MgGa2GeN4 (I-42m), -1.5% uniaxial strain along [001] by DFT (r2SCAN) -> calculated E_g 2.59 eV
AlWNb2 (P4/mmm, #123) by DFT-PBEsol -> average DOS within approximately ±0.4 eV of the Fermi level 0.746 states/eV per atom, maximum zone-centre phonon frequency ω_max of the modelled cell 326.5 cm-1
SrGeSn2O6 (Imm2, #44) by hybrid DFT (HSE06) -> E_form -1.79 eV per atom
SrCaS4 (P2/c) by hybrid DFT (HSE06) -> mean first-shell distance at the S site 2.110 Å